First-principles data

crystal & space group & functional & result \\
\hline
ZnIn₂Sn & P4/mmm, tetragonal & DFT (r2SCAN) & enthalpy of formation 0.13 eV/atom \\
C15 PrMg₂ & - & DFT (r2SCAN) & Bader partial charge averaged over Pr sites 0.78 e; Bader partial charge averaged over Mg sites -0.39 e \\
monoclinic Cu2SiS3 & Cc & r²SCAN + spin-orbit coupling & magnitude of the valence-band spin splitting 0.00 meV; conduction-electron spin splitting 5 meV \\
YPSe₂S₂ & P-1, triclinic & r²SCAN+rVV10 & bulk modulus K 24 GPa \\
ordered TiTa₀.₅Nb₀.₅ & F-43m, cubic & DFT (r2SCAN) & Bader partial charge averaged over Ti sites 0.82 e; Bader partial charge averaged over Ta sites -1.06 e; Bader partial charge averaged over Nb sites -0.58 e \\
Cu₂PdSnSe₄ & I-42m, tetragonal & DFT (r2SCAN) & average interband contribution to Im(ε) in the 800–2500 nm range 15 \\
LiCaMnH₈ & I-4, tetragonal & DFT (r2SCAN) & Bader partial charge averaged over Li sites 0.91 e; Bader partial charge averaged over Ca sites 1.53 e; Bader partial charge averaged over Mn sites 0.70 e; Bader partial charge averaged over H sites -0.39 e \\
MgPtSn & Pnma, orthorhombic & DFT (r2SCAN) & electric field gradient (EFG) V_zz at magnesium nuclei 1.77 ×10²¹ V/m²; asymmetry parameter of the electric field gradient at Mg 0.05; Mg NQCC (absolute value) 8.53 MHz; highest Mg NQR frequency 2.56 MHz; electric field gradient (EFG) V_zz at tin nuclei -13.5 ×10²¹ V/m²; asymmetry parameter of the electric field gradient at Sn 0.55 \\